Calculated properties

crystal & system & functional & remark & ε$_∞$ along a & electronic dielectric constant ε$_∞$ along b & optical-frequency dielectric constant for E ∥ c \\
\hline
perovskite-phase CaTiO$_3$ with 2 yttrium substituted for calcium and 1 calcium vacancy for every 8 formula units & most stable configuration found, stress-free, Pm symmetry, pseudocubic setting (a ≤ b ≤ c) & DFT-LDA & the same calculation in PBEsol on the r2SCAN+rVV10 structure missed its lab check & 6.22 & 6.03 & 6.18 \\
rutile TiO2 with 1 Si for Ti in 8 formula units & (001) film at -2% biaxial strain, space group C2/m, the ideal rutile cell's axes a ≤ b & DFT (PBEsol) & the same calculation in PBEsol on the r2SCAN+rVV10 structure missed its lab check & 6.85 & 6.85 & 7.96 \\
Hf-substituted rutile TiO$_2$ (1 Hf_Ti per 8-f.u. cell) & (110) film coherently strained to SnO$_2$, space group Cm, axes of the ideal rutile cell with a ≤ b & DFT-LDA & the same calculation in PBEsol on the r2SCAN+rVV10 structure missed its lab check; functionals give different space groups; for one orientation of the dopants & 6.52 & 6.52 & 7.15 \\
anatase-phase TiO$_2$ in which hafnium replaces 1 of the titanium atoms in 16 formula units & fully optimized at 0 GPa, space group P$\bar{4}$m2, anatase prototype axes, a ≤ b & PBEsol on r2SCAN+rVV10 geometries & this method missed its lab check & 6.67 & 6.67 & 6.10 \\
anatase TiO2 with 4 Al for Ti and 4 Ta for Ti in 8 formula units & lowest arrangement found, stress-free, space group P2/c, the ideal anatase cell's axes a ≤ b & DFT (PBEsol) & the same calculation in PBEsol on the r2SCAN+rVV10 structure missed its lab check & 4.04 & 4.04 & 4.17 \\
rutile TiO$_2$/SiO$_2$ (100) superlattice & 1 and 1 cation planes in turn, stress-free, space group Cmmm, the ideal rutile cell's axes & DFT (PBEsol) & the same calculation in PBEsol on the r2SCAN+rVV10 structure missed its lab check & 5.27 & 5.27 & 6.56 \\
a (001) superlattice of anatase TiO2 and GeO2 & 2 and 2 cation planes in turn, stress-free, space group P21/m, the ideal anatase cell's axes a ≤ b & PBEsol on r2SCAN+rVV10 geometries & this method missed its lab check & 5.34 & 5.40 & 5.14 \\
SmAlO$_3$ with the perovskite structure & orthorhombic Pnma, fully relaxed, pseudocubic setting with a ≤ b ≤ c & DFT (PBEsol) & the same calculation in PBEsol on the r2SCAN+rVV10 structure missed its lab check & 4.32 & 4.46 & 4.46 \\
TiO$_2$ in the rutile structure with Al on 2 of the Ti sites and 1 O site left vacant in 16 formula units & lowest arrangement found, (110) film at -2% biaxial strain, space group Fmm2, the ideal rutile cell's axes a ≤ b & DFT-LDA & the same calculation in PBEsol on the r2SCAN+rVV10 structure missed its lab check; the rutile cell can't hold a distortion that may lower it; for one orientation of the dopants & 6.10 & 6.10 & 7.47 \\
SrSnO$_3$ with the perovskite structure & (001) epilayer with -3% biaxial strain, sp. gr. I4/mcm, pseudocubic a ≤ b & DFT-LDA & the same calculation in PBEsol on the r2SCAN+rVV10 structure missed its lab check & 4.24 & 4.24 & 4.40 \\
rutile TiO2 & (101) film clamped to the lattice of WO2, space group P1, the ideal rutile cell's axes & DFT-LDA & the same calculation in PBEsol on the r2SCAN+rVV10 structure missed its lab check & 6.20 & 6.51 & 8.40 \\
TiO$_2$ in the rutile structure & (100) film strained 25% of the way to the lattice of SnO2, space group Pnn2, the ideal rutile cell's axes & DFT (PBEsol) & the same calculation in PBEsol on the r2SCAN+rVV10 structure missed its lab check & 7.19 & 7.39 & 8.22 \\
perovskite YScO3 & stress-free, space group Pnma, pseudocubic axes a ≤ b ≤ c & PBEsol on r2SCAN+rVV10 geometries & this method missed its lab check & 4.85 & 4.85 & 4.60 \\
SrTiO$_3$ with the perovskite structure & (001) film at +1% biaxial strain, space group Ima2, pseudocubic axes a ≤ b & PBEsol on r2SCAN+rVV10 geometries & this method missed its lab check & 5.97 & 5.96 & 6.23 \\
rutile cell of 8 TiO$_2$ formula units with 1 Ti replaced with Al and 1 H inserted interstitially & most stable ordering in the search, (001) layer under 0% equibiaxial strain, P1 phase, a ≤ b along the ideal rutile axes & PBEsol on r2SCAN+rVV10 geometries & this method missed its lab check & 6.41 & 6.50 & 7.49 \\
CaZrO$_3$ with the perovskite structure & 0% biaxial strain in the (001) film plane, Pnma symmetry, axes of the pseudocubic cell with a ≤ b & PBEsol on r2SCAN+rVV10 geometries & this method missed its lab check & 4.71 & 4.63 & 4.71 \\
TiO$_2$ in the rutile structure & C2/c phase in a (111) film, misfit strain u$_m$ = +1%, referred to ideal rutile axes a ≤ b & DFT-LDA & the same calculation in PBEsol on the r2SCAN+rVV10 structure missed its lab check; its symmetry isn't settled & 7.34 & 7.34 & 8.90 \\
anatase TiO$_2$ co-doped with 1 Mg and 2 Sb on Ti sites per 8 formula units & relaxed to zero stress, lowest-energy configuration sampled, SG P2, axes as in ideal anatase, a ≤ b & PBEsol on r2SCAN+rVV10 geometries & this method missed its lab check & 5.37 & 5.37 & 5.15 \\
TiO$_2$ in the rutile structure & coherent epitaxial (101) film on IrO$_2$ substrate, space group P21/c, parent rutile axes & DFT (PBEsol) & the same calculation in PBEsol on the r2SCAN+rVV10 structure missed its lab check & 7.56 & 7.29 & 8.80 \\
Si-substituted rutile TiO$_2$ (1 Si_Ti per 8-f.u. cell) & P1 structure, (101) film constrained to the SnO$_2$ lattice, directions refer to the ideal rutile unit cell & PBEsol on r2SCAN+rVV10 geometries & this method missed its lab check & 5.75 & 5.71 & 7.56 \\
TiO$_2$ in the rutile structure & (101) film strained 25% of the way to the lattice of RhO2, space group P21/c, the ideal rutile cell's axes & DFT (PBEsol) & the same calculation in PBEsol on the r2SCAN+rVV10 structure missed its lab check; its symmetry isn't settled & 7.41 & 7.35 & 8.83 \\
Ruddlesden-Popper phase Sr$_3$Ti$_2$O$_7$ & film orientation: (001), biaxial strain: +0.5%, space group: I4/mmm, axes: ideal Ruddlesden-Popper cell with a ≤ b & r2SCAN+rVV10 & not checked against measurements; from finite fields, so perhaps 2-3% low & 4.95 & 4.95 & 4.80 \\
rutile-phase TiO$_2$ containing 1 Gd in place of Ti and 1 F in place of O per 8 formula units & lowest-energy config. found, stress = 0, SG P1, ideal rutile axes, a ≤ b & DFT-LDA & the same calculation in PBEsol on the r2SCAN+rVV10 structure missed its lab check & 6.24 & 6.23 & 7.06 \\